DFT results

Within transition-state theory on r2SCAN+rVV10, the reaction O-H* + MoCl5 → O-MoCl4* + HCl at a full inhibitor layer of acetylacetone (enol) (bound by Hacac + OH* → C5H7O2* + H2O; 3.6 per nm²), less one molecule per cell, on amorphous Al2O3 surface with an OH density of 7.2 nm⁻² (surface cell area 1.11 nm², p = 10 Pa) (remark: not checked against measurements; a product has no bond to the surface, and might desorb; a surface atom is drawn up, over an unknown barrier; from a constrained structure, not a true saddle; one patch of a glass that a learned potential made; the slab has a lower form; the top may be a constrained point on the way into the layer; with estimated vibrations) is found to have a log10 of the reverse rate constant in s⁻¹ at 400 °C of 2.7.

A full inhibitor layer of butylsilane (bound by SiH3(nBu) + H* → SiC4H11* + H2) on amorphous HfO2 surface with an OH density of 6.7 nm⁻² (surface cell area 1.19 nm², 4.2 molecules nm⁻²) was studied in ωB97M-V//r2SCAN+rVV10 (remark: r2SCAN+rVV10 missed its lab check on layers' densities and losses; one patch of a glass that a learned potential made; this layer may not form), where its reaction energy per molecule, averaged over the layer equals -1.36 eV.

Dicarbonyl(methylcyclopentadienyl)(nitrosyl)molybdenum adsorbed on a full inhibitor layer of bis(dimethylamino)dimethylsilane (bound by SiMe2(NMe2)2 + H* → SiC4H12N* + C2H7N; 2.1 per nm²) on amorphous SiO2 surface with an OH density of 4.1 nm⁻² (surface cell area 1.45 nm², p = 10 Pa) was studied in transition-state theory on optB88-vdW//r2SCAN+rVV10 (remark: not checked against measurements; one patch of a glass that a learned potential made; the slab has a lower form; with estimated vibrations), where its log10 of the equilibrium fractional coverage of the molecular (non-dissociated) precursor state at 250 °C, ignoring its reactions equals -5.1.

The reaction MoOCl4 → MoOCl3* + Cl* on distorted bare cubic TaN(100) surface (1.54 nm² periodic slab model) was studied in RPBE//r2SCAN+rVV10 (remark: r2SCAN+rVV10 missed its lab check on barriers; a structure isn't fully relaxed; its electronic state is in doubt; other bonds change too; the ideal slab's distortion is peculiar to this cell), where its transition-state energy relative to the separated reactants equals -4.37 eV and its maximum activation energy from any minimum along the reaction path equals 0.49 eV.

The reaction HfCp(NMe2)3 → C11H22HfN3* + H* (by C-H scission; HfCp(NMe2)3 = (cyclopentadienyl)tris(dimethylamido)hafnium) at a full inhibitor layer of butyl(dimethylamino)dimethylsilane (bound by SiMe2(nBu)(NMe2) → SiC8H20N* + ½ H2; 1.9 per nm²), less one molecule per cell, on pristine Ru(0001) (surface cell area 1.57 nm², p = 10 Pa) was studied in transition-state theory on optB88-vdW//r2SCAN+rVV10 (remark: not checked against measurements; an unconfirmed saddle; the inhibitors move aside, over an unknown barrier; with estimated vibrations), where its Arrhenius activation energy at 250 °C, relative to the adsorbed state equals 0.45 eV, its log k (base 10, k in s⁻¹) for the surface reaction from the adsorbed state at 250 °C equals 8.8, its log10 of the reverse rate constant in s⁻¹ at 250 °C equals 5.7 and its log10 of the reaction probability per surface collision at 250 °C equals 0.0.

The reaction [C8H17S]* + Ru(EtCp)2 → EtCp* + [C8H17S]Ru(EtCp) (Ru(EtCp)2 = bis(ethylcyclopentadienyl)ruthenium) at a full inhibitor layer of 1-octanethiol (bound by OctSH → C8H17S* + ½ H2; 5.6 per nm²), less one molecule per cell, on TiN (100), bare (surface cell area 1.78 nm², p = 10 Pa) was studied in transition-state theory on r2SCAN+rVV10 (remark: not checked against measurements; from a constrained structure, not a true saddle; the final products' energy is unknown; the reference layer relaxed to a lower form; with estimated vibrations), where its log10 of the net rate per site in s⁻¹ at 150 °C, ignoring competing reactions equals -90.4, its log10 of the net rate per site in s⁻¹ at 250 °C, ignoring competing reactions equals -73.3 and its log10 of the net rate per site in s⁻¹ at 350 °C, ignoring competing reactions equals -61.6.

Within transition-state theory on r2SCAN+rVV10, the reaction MoO2(acac)* + H2 → MoHO2* + Hacac on amorphous WO3 with 4.1 OH per nm² (a model of tungsten's native oxide), carrying the product of MoO2(acac)2 → MoO2(acac)* + acac* (1.46 nm² cell, gas at 10 Pa) (remark: not checked against measurements; a structure isn't fully relaxed; one patch of a glass that a learned potential made; the precursor's own reaction is doubtful) is found to have an activation energy from the local Arrhenius slope for gaseous product desorption at 250 °C of 0.55 eV, a log10 of the pre-exponential factor for product desorption in s⁻¹ at 250 °C of 18.3 and a 250 °C desorption rate constant of the gaseous product, as log10(k/s⁻¹) of 13.0.

Within transition-state theory on rev-vdW-DF2//r2SCAN+rVV10, the reaction Ru(EtCp)* + H2 → RuH* + EtCpH on amorphous Si3N4 with 4.3 NH2 and 4.3 NH per nm², carrying the product of N-H* + Ru(EtCp)(NC4H4) → N-Ru(EtCp)* + pyrrole (surface cell area 1.16 nm², p = 10 Pa) (remark: not checked against measurements; a lower path may exist; its edge-sharing tetrahedra may be unusually reactive; one patch of a glass that a learned potential made; the precursor's own reaction is doubtful; the product can fall back, so it assumes a further step that takes 1 s; the saddle covers only part of the step; the slab has a lower form; with estimated vibrations) is found to have a log10 of the net rate per site in s⁻¹ at 150 °C, ignoring competing reactions of -19.3, a log10 of the net rate per site in s⁻¹ at 250 °C, ignoring competing reactions of -17.8, a log10 of the net rate per site in s⁻¹ at 350 °C, ignoring competing reactions of -16.2 and a log10 of the net rate per site in s⁻¹ at 450 °C, ignoring competing reactions of -13.0.

The reaction Ru(EtCp)2 → Ru(EtCp)* + EtCp* (Ru(EtCp)2 = bis(ethylcyclopentadienyl)ruthenium) at a full inhibitor layer of butanethiol (bound by BuSH → C4H9S* + ½ H2; 7.0 per nm²), less one molecule per cell, on pristine Rh(111) (surface cell area 0.99 nm², p = 10 Pa) was studied in transition-state theory on r2SCAN+rVV10 (remark: not checked against measurements; a surface atom is drawn up, over an unknown barrier; from a constrained structure, not a true saddle; r2SCAN+rVV10's magnetism here may be an artefact; the reference layer relaxed to a lower form; with estimated vibrations), where its log10 of the pre-exponential factor for the reaction from the adsorbed state in s⁻¹ at 250 °C equals 13.0 and its log k (base 10, k in s⁻¹) for the surface reaction from the adsorbed state at 250 °C equals -41.0.

Within transition-state theory on r2SCAN+rVV10, (ethylcyclopentadienyl)(pyrrolyl)ruthenium adsorbed on a full inhibitor layer of butanethiol (bound by BuSH → C4H9S* + ½ H2; 6.1 per nm²), less one molecule per cell, on bare Cu(111) (1.48 nm² cell, gas at 10 Pa) (remark: not checked against measurements; with estimated vibrations) is found to have a log10 of the equilibrium fractional coverage of the molecular (non-dissociated) precursor state at 250 °C, ignoring its reactions of -8.9.

Within transition-state theory on r2SCAN+rVV10, the reaction Mo(PhEt)2 → Mo(PhEt)* + PhEt (Mo(PhEt)2 = bis(ethylbenzene)molybdenum) on OH-functionalized 4H-SiC(0001) with one group on each top-layer Si atom (surface cell area 0.98 nm², p = 10 Pa) (remark: this method missed its lab check on sticking probabilities; a lower path may exist; crowded by its periodic images; on the hexagonally stacked one of this polytype's two terraces; the path was followed in a higher electronic state; the saddle covers only part of the step; the saddle may be that of another motion) is found to have a log10 of the reverse rate constant in s⁻¹ at 250 °C of 2.6 and a log10 of the reaction probability per surface collision at 250 °C of -19.6.

Within r2SCAN+rVV10, the reaction [C4H9O3P]H* + Hf(NMe2)4 → [C4H9O3P]Hf(NMe2)3* + HNMe2 (Hf(NMe2)4 = tetrakis(dimethylamido)hafnium) at a full inhibitor layer of butylphosphonic acid (bound by BuPO3H2 → PC4H10O3* + ½ H2; 5.4 per nm²) on pristine Co(0001) (1.47 nm² periodic slab model) (remark: not checked against measurements; a structure isn't fully relaxed; from a constrained structure, not a true saddle) is found to have a transition-state energy relative to the separated reactants of 3.36 eV and a barrier height measured from the adsorbed state of 3.94 eV.

TaCl5 adsorbed on a full inhibitor layer of butanethiol (bound by BuSH → C4H9S* + ½ H2; 6.1 per nm²), less one molecule per cell, on pristine W(110) (1.48 nm² periodic slab model) was studied in rev-vdW-DF2//r2SCAN+rVV10 (remark: not checked against measurements; it binds more strongly between the inhibitors; the adsorbed precursor is ionized, so this holds only at about one per cell; the reference layer relaxed to a lower form), where its adsorption energy of the intact molecule, negative when bound equals -0.86 eV.

The reaction Hf(OiPr)4 → C12H27HfO4* + H* (by C-H scission; Hf(OiPr)4 = tetraisopropoxohafnium) on pristine Pt(111) (surface cell area 1.67 nm², p = 10 Pa) was studied in transition-state theory on optB88-vdW//r2SCAN+rVV10 (remark: r2SCAN+rVV10 missed its lab check on sticking probabilities; its electronic state is in doubt), where its Arrhenius activation energy at 250 °C, relative to the adsorbed state equals 0.29 eV, its log k (base 10, k in s⁻¹) for the surface reaction from the adsorbed state at 250 °C equals 11.2, its log10 of the reverse rate constant in s⁻¹ at 250 °C equals 7.0 and its log10 of the reaction probability per surface collision at 250 °C equals 0.0.

The reaction O-H* + MoO2Cl2 → O-MoOCl2(OH)* on GaN(0001) with 3/4 ML OH and 1/4 ML H2O on the top-layer Ga atoms (1.05 nm² periodic slab model) was studied in rev-vdW-DF2//r2SCAN+rVV10 (remark: r2SCAN+rVV10 missed its lab check on barriers; other bonds change too; the polar slab has an unscreened field; the slab has a lower form), where its transition-state energy relative to the separated reactants equals -0.47 eV.

H2 adsorbed on AlN(0001), with NH2 on three in four of the top Al atoms and NH3 on the rest, carrying the product of Mo(MeCp)(CO)2(NO) → Mo(MeCp)(CO)(NO)* + CO (surface cell area 1.00 nm², p = 10 Pa) was studied in transition-state theory on optB88-vdW//r2SCAN+rVV10 (remark: not checked against measurements; the polar slab has an unscreened field), where its log10 of the equilibrium fractional coverage of the molecular (non-dissociated) precursor state at 250 °C, ignoring its reactions equals -6.7.

The reaction Ru(tmm)(CO)3 → Ru(tmm)(CO)2* + CO (Ru(tmm)(CO)3 = tricarbonyl(trimethylenemethane)ruthenium) on Si0.5Ge0.5(100):OH,H with OH on Si and H on Ge in each dimer, alternating sides along the row (surface cell area 1.22 nm², p = 10 Pa) was studied in transition-state theory on ωB97M-V//r2SCAN+rVV10 (remark: r2SCAN+rVV10 missed its lab check on sticking probabilities; one random arrangement of the alloy; with estimated vibrations), where its log10 of the net rate per site in s⁻¹ at 150 °C, ignoring competing reactions equals -13.6, its log10 of the net rate per site in s⁻¹ at 250 °C, ignoring competing reactions equals -11.3, its log10 of the net rate per site in s⁻¹ at 350 °C, ignoring competing reactions equals -9.7 and its log10 of the net rate per site in s⁻¹ at 450 °C, ignoring competing reactions equals -8.6.

Within transition-state theory on HSE06-D3(BJ)//r2SCAN+rVV10, the reaction Ru(EtCp)2 → C14H17Ru* + H* (by C-H scission; Ru(EtCp)2 = bis(ethylcyclopentadienyl)ruthenium) at a full inhibitor layer of ethanol (bound by EtOH + OH* → C2H5O* + H2O; 3.4 per nm²), less one molecule per cell, on amorphous MoO3 with an OH density of 4.1 nm⁻², as a model of native Mo oxide (surface cell area 1.46 nm², p = 10 Pa) (remark: not checked against measurements; from a constrained structure, not a true saddle; its electronic state is in doubt; one patch of a glass that a learned potential made; with estimated vibrations) is found to have a log10 of the reverse rate constant in s⁻¹ at 250 °C of -2.0.

Within transition-state theory on optB88-vdW//r2SCAN+rVV10, dimethylbis(methylcyclopentadienyl)hafnium adsorbed on amorphous RuO2 film on Ru(0001) bearing 3.8 OH/nm² (model of the native oxide on Ru) (1.57 nm² periodic slab model) (remark: not checked against measurements; its electronic state is in doubt; one patch of a glass that a learned potential made) is found to have an Arrhenius E_des for intact molecular desorption at 250 °C of 1.24 eV, a log10(k_des/s⁻¹) for molecular desorption at 150 °C of 4.8, a log10(k_des/s⁻¹) for molecular desorption at 250 °C of 7.7, a log10(k_des/s⁻¹) for molecular desorption at 350 °C of 9.6 and a log10(k_des/s⁻¹) for molecular desorption at 450 °C of 10.9.

The reaction Ru(tmm)(CO)3 → C7H5O3Ru* + H* (by C-H scission; Ru(tmm)(CO)3 = tricarbonyl(trimethylenemethane)ruthenium) at a full inhibitor layer of butanethiol (bound by BuSH + OH* → C4H9S* + H2O; 5.7 per nm²) on wurtzite CoO(0001) with 5.7 bridging OH per nm² (a model of cobalt's native oxide) (1.40 nm² cell) was studied in optB88-vdW//r2SCAN+rVV10 (remark: not checked against measurements; a structure isn't fully relaxed; from a constrained structure, not a true saddle; this method nearly closes the oxide's gap), where its transition-state energy relative to the separated reactants equals 6.04 eV, its barrier height measured from the adsorbed state equals 6.54 eV and its inhibitor-induced shift in transition-state energy (inhibited minus uninhibited surface, each at its best site) equals 5.84 eV.